First-principles data

gold phosphide (Au$_{3}$P) (No. 164)
functional: DFT-PBEsol
density: 14.59 g/cm³
mean distance to the nearest neighbour: 2.597 Å
lattice constant a: 4.292 Å
lattice constant c: 8.870 Å
mean distance from the Au site to its first shell of neighbours: 2.998 Å

Sc$_{2}$Ge$_{2}$Te$_{5}$ (No. 164), (0001) biaxial strain, ε = -3%
functional: rVV10
remark: without LO-TO splitting
highest zone-center phonon: 244 cm⁻¹

cubic perovskite TiBaO$_{3}$, +2.25% [001]/[110] shear strain
functional: PET-MAD-S 1.6 (machine-learned potential)
energy relative to the unstrained cell: 2.582 meV/atom
shear stress: 2.857 GPa

zirconium hafnium nitride (ZrHfN$_{2}$) (No. 59), -2.25% [010] uniaxial strain
functional: PET-OMat-S (machine-learned potential)
volume: 11.8 Å³ per atom